Simulation summary

crystal	space group	case	functional	average nearest-neighbor distance [Å]	extent of the slab's atomic coordinates along the surface normal [Å]	minimum nearest-neighbour distance [Å]
VIr8Ni2	C2/m, #12	(100) surface plane, 19.5 Å film	DFT (r2SCAN)	2.593	18.55	2.504
RhBiSe	P2_13, #198	(001) surface plane, 12.6 Å film	DFT (r2SCAN)	2.536	11.14	2.374
V7Ge	I4/mmm, #139	(100) surface plane, 6.3 Å film	DFT (r2SCAN)	2.492	4.300	2.438
Ba3Pd2Ga2	Immm, #71	(100) surface plane, 4.3 Å film	DFT (r2SCAN)	2.822	3.256	2.402